Computed values

1. theta-Al2Cu (I4/mcm), dilute limit of Y doping: r2SCAN (remark: it replaces Al) binding energy E_b of the most strongly bound adjacent solute–vacancy pair 1.41 eV